* Ag2BiTaO6 (R3, No. 146): DFT-r2SCAN magnetic moment per atom 0.0 μ_B/atom
* Cu2SnO3 (C2/m, No. 12): DFT-r2SCAN elastic shear modulus 22 GPa, Young's modulus E 62 GPa
* NdPaN2Se (Pnnm, No. 58): DFT-r2SCAN compression modulus 121 GPa
* CsLa6Bi3 (I4/mmm): DFT-PBE crystal density 6.48 g cm⁻³, E_hull (compound itself excluded from the hull) 50 meV per atom, cohesive energy (E_coh) 4.00 eV atom⁻¹, density of states at the Fermi energy 1.38 per eV per atom